[RPBE] Ti2Ni-type Mg2Pd (111) surface: E_ads(O) from RPBE = -1.33 eV, CO adsorption energy using the revised PBE functional of Hammer, Hansen and Nørskov = -0.38 eV, RPBE adsorption energy difference ΔE_O − ΔE_CO = -0.95 eV
[RPBE] SrInBi2 [P4/nmm], (101) surface: E_ads(O) from RPBE = 0.10 eV, CO adsorption energy using the revised PBE functional of Hammer, Hansen and Nørskov = -0.26 eV, RPBE adsorption energy difference ΔE_O − ΔE_CO = 0.35 eV
[RPBE] Cu1 Ge2 Zr1 (112) surface [No. 129]: E_ads(O) from RPBE = -0.56 eV, CO adsorption energy using the revised PBE functional of Hammer, Hansen and Nørskov = -0.95 eV, RPBE adsorption energy difference ΔE_O − ΔE_CO = 0.40 eV
[RPBE] B2 Fe5 Y1 (103) surface [No. 71]: E_ads(O) from RPBE = -0.838 eV
[RPBE] ThIr2Si2 [P4/nmm] (remark: −1.83 eV on another face): E_ads(O) from RPBE = -1.155 eV
[RPBE] LaIrSi-type BaPtAs (210) surface: E_ads(O) from RPBE = -0.24 eV, CO adsorption energy using the revised PBE functional of Hammer, Hansen and Nørskov = -0.87 eV, RPBE adsorption energy difference ΔE_O − ΔE_CO = 0.64 eV
[RPBE] Fe4 Ni5 (301) surface [No. 139]: E_ads(O) from RPBE = -0.499 eV
[RPBE] La2 Rh3 Si5 (010) surface [No. 72], slab: large: E_ads(O) from RPBE = -1.23 eV
[RPBE] Pt2 Rb1 Te3 (0001) surface [No. 166] (remark: relaxed again to a c axis 10% longer than its try's): E_ads(O) from RPBE = 1.787 eV, OOH adsorption energy using the revised PBE functional of Hammer, Hansen and Nørskov = 4.37 eV, RPBE adsorption energy difference ΔE_O − ΔE_OOH = -2.59 eV
[RPBE] Ag5 Al5 La2 [No. 47]: E_ads(O) from RPBE = -2.40 eV
[RPBE] Heusler LiAg2Sn (110) surface [No. 225]: E_ads(O) from RPBE = 0.70 eV, CO adsorption energy using the revised PBE functional of Hammer, Hansen and Nørskov = -0.28 eV, RPBE adsorption energy difference ΔE_O − ΔE_CO = 0.98 eV
[RPBE] Fe6 Ga1 (0001) surface [No. 166]: E_ads(O) from RPBE = -0.28 eV
[RPBE] Ge5 Rh3 Tm2 (001) surface [No. 15]: E_ads(O) from RPBE = -0.20 eV, CO adsorption energy using the revised PBE functional of Hammer, Hansen and Nørskov = -1.01 eV, RPBE adsorption energy difference ΔE_O − ΔE_CO = 0.81 eV
[RPBE] Co1 Ge1 Mn2 (112) surface [No. 44] (remark: relaxed again into space group I-4m2): E_ads(O) from RPBE = -0.558 eV
[RPBE] Hf3 Mn8 Nb1 (10-10) surface [No. 156]: E_ads(O) from RPBE = -2.65 eV, E_ads(C) from RPBE = 0.86 eV, DFT-RPBE ΔΔE_ads(C − O) = 3.52 eV
[RPBE] Hf1 N4 Y3 (201) surface [No. 65]: E_ads(O) from RPBE = -0.389 eV